DFT results

* Ti4Nb4Ir (space group I4/mmm): hybrid DFT (HSE06) (remark: doubtful: it includes the strain energy of another functional's geometry) energy of formation -0.23 eV per atom
* YScCu (space group I4mm): hybrid DFT (HSE06) (remark: doubtful: it includes the strain energy of another functional's geometry) energy of formation -0.14 eV per atom
* Zr2CoRh2Ni3 (space group F222): DFT (PBEsol) energy of formation -0.49 eV per atom
* Pt3PdSe8 (space group R-3m), free-standing 2D crystal, 1 ML: HSE06+D3(BJ) (remark: doubtful: it includes the strain energy of another functional's geometry) energy of formation -0.22 eV per atom
* Cd2Zn2Se3Te (space group C2): r2SCAN+D4 (remark: doubtful: it includes the strain energy of another functional's geometry) energy of formation -0.72 eV per atom
* ScPtSn (space group P63mc): DFT (r2SCAN) energy of formation -1.04 eV per atom
* As2OS2 (space group C2/m): rev-vdW-DF2 energy of formation -0.53 eV per atom
* NbCo2Al3 (space group P4/mmm): DFT (PBEsol) energy of formation -0.51 eV per atom